{"compound": "reaction HCOOH* → HCO* + OH* on Mo(110) precovered with 1.1 PhMe per nm²", "system": "surface cell area 1.75 nm²", "method": "harmonic transition-state theory on rev-vdW-DF2", "remark": "this method missed its lab check on clean surfaces' barriers", "log10 k_f(200 °C) in s⁻¹": 10.4, "log10 k_f(300 °C) in s⁻¹": 10.9, "log10 k_f(400 °C) in s⁻¹": 11.3, "log10 of the reverse rate constant in s⁻¹ at 300 °C, per site at unit coverages": -2.8}
{"compound": "hydroxylated β-Ga2O3(010) surface (5.8 terminal OH nm⁻², 5.8 bridging OH nm⁻²)", "system": "reaction O-GaMe2* + OH → O-GaMe(OH)* + Me (ligand's substitution by a radical; following O-H* + GaMe3 → O-GaMe2* + CH4; the grafted Ga is bonded to one O and one OH of the surface), 1.37 nm² surface cell", "method": "r²SCAN+rVV10", "remark": "not checked against measurements", "reaction energy ΔE, separated reactants → separated products [eV]": -1.68, "energy of the separated products relative to the separated reactants, at the best site found [eV]": -2.29, "energy of reaction from isolated reactants to adsorbed products, before any product desorbs [eV]": -1.83, "E_des of the gaseous product [eV]": 0.16}
{"compound": "α-Ga2O3 (R-3c) with Sn on 3.12% of the Ga sites (1.3×10²¹ cm⁻³)", "system": "periodic array of neutral dopants, at the undoped r2SCAN lattice, no spin-orbit coupling", "method": "r2SCAN", "remark": "the same calculation in HSE06 missed its lab check", "theoretical band gap change of the undoped host at the same electron concentration in a jellium background [eV]": -0.018, "electron effective mass from the plasma frequency (undoped host in jellium, same n) [m_0]": 0.437, "unscreened Drude plasma energy with the dopants replaced by jellium at the same free-electron density [eV]": 2.02}
{"compound": "bare Ru(0001)", "system": "band of the Si-C stretch of CH3 bonded to Si (the lower in wavenumber of 2 such; one mode per cell) at the reacting site after the step SiMe3* → SiMe2* + Me* (earlier: SiMe3(NMe2) dissociates at its bond to NMe2), 1.0 nm² cell", "method": "r²SCAN+rVV10", "remark": "the product may have lower forms", "average interatomic distance in the bonds that stretch [Å]": 1.924, "Cartesian harmonic force constant k coupling the two atoms along their bond [eV/Å²]": 9.4}
{"compound": "a-Ga-Zn-O (cation ratio Ga:Zn = 1:2)", "system": "Ga atom (bonded to 4 O; 2.62 Å from the defect) at interstitial H (charge +1; as a hydroxyl; nearest metals Ga at 2.3 Å, Zn at 2.4 Å, Ga at 2.4 Å, Ga at 2.6 Å and Zn at 2.7 Å)", "method": "HSE06 on r²SCAN geometries", "remark": "such values missed their lab check; a learned potential made the glass", "quadrupole interaction constant C_Q of the ⁷¹Ga nucleus [MHz]": 18.9}
{"compound": "elementary step HfH(NH2)* → Hf(NH2)* + H* at the Hf/N-terminated (100) surface of HfN", "method": "optB88-vdW//rev-vdW-DF2", "remark": "the same calculation in rev-vdW-DF2 missed its lab check", "intrinsic activation energy of the surface step, from the adsorbed reactant [eV]": 1.27}
{"compound": "As-terminated In0.5Ga0.5As(001)/Al2O3 heterostructure", "system": "As atom (bonded to 1 As at 2.49 Å, 1 Ga at 2.53 Å and 2 In at 2.67 Å; 2.4 Å from the defect's centre; 6.9 Å into the In0.5Ga0.5As from the interface) at a Ga vacancy (charge +1; 8.4 Å into the In0.5Ga0.5As from the interface) in a stack", "method": "PBEsol ΔSCF on HSE06 geometries", "remark": "atoms' shifts narrowly missed their lab check; one small model of the interface; the alloy is an ordered stand-in; atoms move off their sites", "As 3d core-level shift relative to the same atom in the defect-free structure [eV]": 0.45, "initial-state term of ΔE_B(As 3d) relative to the same atom in the defect-free model [eV]": 0.53, "final-state component of the As 3d CLS vs. the same atom in the defect-free cell [eV]": -0.08}
{"compound": "Zn4SeS3", "space_group": "P-43m, no. 215", "system": "B incorporated on the Zn sublattice, ordered phase of the alloy", "method": "G0W0 from r²SCAN + r²SCAN relaxation energies", "remark": "the host's gap may be too narrow; not converged with the cell's size; not checked against measurements", "transition level ε(1+/1-) measured from the VBM [eV]": 3.19}
{"compound": "a-In-Zn-O (cation ratio In:Zn = 1:2)", "system": "O atom (bonded to 2 In and 2 Zn at 1.90 to 2.27 Å), defect-free, melt-quenched sample 7", "method": "HSE06 on r²SCAN geometries", "remark": "such values missed their lab check; a learned potential made the glass", "¹⁷O quadrupole coupling constant (C_Q) [MHz]": 1.54}
{"compound": "non-crystalline InGaZnO4", "system": "Zn atom (bonded to 4 O; to 5 O without the defect; 3.74 Å from the defect) at an O vacancy with one H 4.2 Å away (charge -1; as H on metal; the missing O was bonded to 2 In, 1 Ga and 1 Zn; the metals nearest to the vacant site are In at 1.6 Å, In at 2.0 Å, Zn at 2.2 Å, Ga at 3.3 Å and Ga at 3.4 Å)", "method": "HSE06 on r²SCAN geometries", "remark": "such values missed their lab check; a learned potential made the glass; metals trap two of the electrons, and in HSE06 such forms are almost never as stable as charge +1; the sign means little, as η is near 1", "electric quadrupole interaction constant C_Q(⁶⁷Zn) [MHz]": 18.3}
{"compound": "cluster of 2 Ru atoms on α-cristobalite SiO2(101) with 4.9 surface Cl per nm²", "system": "before reaction with the surface", "method": "HSE06+D3(BJ)//r²SCAN+rVV10", "remark": "the same calculation in r2SCAN+rVV10 missed its lab check; rests on an intact structure that is metastable against reacting with the surface; the flat form may be barely stable, or a saddle; its magnetic state differs between methods", "energy difference between heaped or upright and flat-lying structures (former minus latter) [eV]": 0.26}
{"compound": "HfSi2", "space_group": "Cmcm, no. 63", "system": "freestanding (010) thin film (t = 1.7 nm), 11-atomic-layer slab, Si-terminated on both sides, unrelaxed spacing of 2.10 Å to the subsurface Hf layer", "method": "PBEsol on rescaled r²SCAN geometries", "remark": "not checked against measurements", "energy per atom relative to the bulk crystal at 0 K (excess atoms referenced to diamond-structure Si) [eV/atom]": 0.208, "0 K surface excess energy per nominal area with a diamond-cubic silicon reservoir for off-stoichiometric atoms [J/m2]": 1.77}
{"compound": "CaF2", "space_group": "Fm-3m, no. 225", "system": "Y incorporated on the Ca sublattice complexed with O incorporated on the F sublattice, charge 0, atom: O with 1 Y at 2.09 Å and 3 Ca at 2.30 Å, part of the defect", "method": "HSE06 ΔSCF on r²SCAN geometries", "remark": "such values missed their lab check", "O 1s core-level shift with respect to O_F in the -1 charge state [eV]": 1.35}
{"compound": "polar orthorhombic (Pca21) HfO2 with Ba on 6.25% of the cation sites and compensating vacancies on 3.12% of the O sites", "system": "(111) film at -2% biaxial strain, one quasi-random Hf30Ba2O62 cell, single domain, axis 1 the long one and 3 along the polarization as counted from fluorite", "method": "LDA", "remark": "not checked against measurements", "piezoelectric stress coefficient e33 [C/m2]": -2.30, "piezoelectric stress coefficient e31 [C/m2]": -1.20, "piezoelectric stress coefficient e32 [C/m2]": -2.01, "piezoelectric stress coefficient e15 [C/m2]": -0.21, "piezoelectric stress coefficient e24 [C/m2]": 0.52}
{"compound": "Si0.5Ge0.5(100)-(2×1), with one H on each dimer atom", "system": "etch step (*Ge)2(*SiH)Ge• + CF4(g) → (*Ge)2(*SiH)GeF + CF3(g) (the dangling bond taking F from CF4), 1.22 nm² cell", "method": "transition-state theory on HSE06-D3(BJ)//r²SCAN+rVV10 with a ωB97M-V cluster correction", "remark": "r2SCAN+rVV10 missed its lab check on barriers; one random arrangement of the alloy; semilocal DFT tends to lower or remove radicals' barriers", "base-10 logarithm of the reaction rate in s⁻¹ per unoccupied site, starting from the gaseous reactant at 1 Torr and 25 °C": -27.4, "base-10 logarithm of the reaction rate in s⁻¹ per unoccupied site, starting from the gaseous reactant at 1 Torr and 250 °C": -14.1, "base-10 logarithm of the reaction rate in s⁻¹ per unoccupied site, starting from the gaseous reactant at 1 Torr and 600 °C": -6.7, "log10 k (k in s⁻¹, reaction from the adsorbed state, 25 °C)": -19.4, "log10 k (k in s⁻¹, reaction from the adsorbed state, 250 °C)": -5.4}
{"compound": "Mn-doped Σ5 (001) twist grain boundary in fcc Cu", "system": "solute on the Cu site 2.8 Å away from the interface plane, boundary area of 0.64 nm² per solute atom", "method": "r2SCAN", "remark": "this method missed its lab check", "impurity segregation energy with respect to the substitutional position in bulk Cu (negative = attractive) [eV]": -0.03}
{"compound": "CoSi2(111) (Si-terminated)/WC-type TaN(0001) (Ta-terminated) CSL interface with Cl in place of Co", "system": "one solute atom per 0.86 nm², with TaN strained -2.2% and -2.2% to fit a 7:12 surface-cell match at 10.9° rotation", "method": "RPBE", "remark": "not checked against measurements; an idealized interface, with no sites tried inside the TaN; the solute relaxes over 1 Å off that site", "energy change on moving the solute from a substitutional site in bulk CoSi2 to the most stable segregation site [eV]": -0.41}
{"compound": "one extra Au atom in organosilicate glass (SiCOH) with a 1:1 methyl:Si ratio", "system": "charge state +2, averaged over the lowest-energy site in each cell", "method": "r2SCAN", "remark": "this method missed its lab check; the glass is a bond-switching model", "shortest interatomic distance from Au [Å]": 2.03}
{"compound": "hexagonal GeO2", "system": "Y incorporated on the Ge sublattice complexed with Y incorporated on the Ge sublattice, defect charge -1, electron spin 1/2, point symmetry ~C1", "method": "DD-PBE0 on HSE06 geometries", "remark": "this charge is never the stable one", "total spin population on the Ge atoms [electrons]": -0.02, "total spin population on the O atoms [electrons]": 1.02, "total spin population on the Y atoms [electrons]": 0.00}
{"compound": "gaseous ZnMe2(PMe3)", "system": "name: dimethyl(trimethylphosphine)zinc", "method": "binary-encounter-Bethe (BEB) theory on G0W0 levels//ωB97X-D3(BJ)", "remark": "not checked against measurements", "electron-impact ionisation rate coefficient for Maxwellian electrons at kT = 2 eV [m³/s]": 7.8e-16, "electron-impact ionisation rate coefficient for Maxwellian electrons at kT = 3 eV [m³/s]": 5.4e-15, "electron-impact ionisation rate coefficient for Maxwellian electrons at kT = 5 eV [m³/s]": 3.2e-14, "electron-impact ionisation rate coefficient for Maxwellian electrons at kT = 10 eV [m³/s]": 1.6e-13}
{"compound": "adlayer of Me-amd on Al/Cu-terminated θ-CuAl2(101)", "system": "1.88 nm² cell, Me-amd: N,N'-dimethylacetamidinate", "method": "RPBE//rev-vdW-DF2", "remark": "not checked against measurements", "average formation energy per adsorbate at a coverage of 0.5 nm⁻², relative to gas-phase CH4, NH3 and H2 [eV]": 4.62, "average formation energy per adsorbate at a coverage of 1.1 nm⁻², relative to gas-phase CH4, NH3 and H2 [eV]": 4.69, "average formation energy per adsorbate at a coverage of 2.1 nm⁻², relative to gas-phase CH4, NH3 and H2 [eV]": 4.81, "average formation energy per adsorbate at a coverage of 2.7 nm⁻², relative to gas-phase CH4, NH3 and H2 [eV]": 5.01, "average formation energy per adsorbate at a coverage of 3.2 nm⁻², relative to gas-phase CH4, NH3 and H2 [eV]": 5.24}
{"compound": "ZrHfO4", "space_group": "Pc, no. 7", "system": "Cr incorporated on the Hf sublattice, polar orthorhombic phase, Hf and Zr in alternate (001) planes, charge 0, spin 1, about C1 symmetry, nucleus: O with 1 Cr at 1.96 Å, 1 Hf at 2.03 Å and 1 Zr at 2.15 Å, 1.96 Å from the atom with the most spin", "method": "HSE06", "atomic p spin population ρ_p (PAW sphere) [electrons]": -0.003}
{"compound": "Zn-doped zinc-blende BeO (8.33% of cations replaced)", "system": "σ = 0, single SQS configuration, Be44Zn4O48", "method": "r²SCAN+rVV10", "average Bader charge of Be [e]": 1.76, "average Bader charge of Zn [e]": 1.28, "average Bader charge of O [e]": -1.72}
{"compound": "hafnon (HfSiO4)", "system": "O vacancy defect complexed with Ti incorporated on the Hf sublattice, charge +1, spin 1/2, about Cs symmetry, nucleus: Si with 4 O at 1.63 to 1.65 Å, 3.56 Å from the atom with the most spin", "method": "HSE06", "remark": "the isotropic part lacks core polarization", "Si-29 contact hyperfine constant [MHz]": -6.53, "b(²⁹Si) (A∥ = a + 2b) [MHz]": -0.62}